Simulation summary

According to DFT-PBEsol, O diffusion along the Σ11 (332)[1-10] symmetric tilt grain boundary in bcc Mo (remark: the same calculation in r2SCAN missed its lab check) has a ΔE for moving the solute from its most stable bulk Mo site to the segregation site (negative = downhill) of -2.57 eV.